r²SCAN run on trigonal ordered Ba0.5Sr0.5ZnOTe [No. 156] finished: gap slope with pressure = 88.0 meV/GPa, calculated gap slope with log volume = -4.26 eV, calculated least direct gap slope with log volume = -4.26 eV, hydrostatic bulk modulus = 48.5 GPa
r²SCAN run on orthorhombic Ca2Rh5B4 [No. 69] finished: elastic constant (C11) = 339 GPa, elastic constant (C12) = 88.5 GPa, elastic constant (C13) = 91.0 GPa, elastic constant (C22) = 254 GPa, elastic constant (C23) = 119 GPa, elastic constant (C33) = 368 GPa
r²SCAN run on hexagonal BaRu2In9 [No. 191] finished: quadrupole coupling size (Ru) = 43.8 MHz, highest NQR line (Ru) = 13.1 MHz
r²SCAN run on cubic Sm2Sn2O7 [No. 227] finished: electrons per atom (filled shells, O 2p) = 5.0, band centre from the valence band top (filled shells, O 2p) = -1.93 eV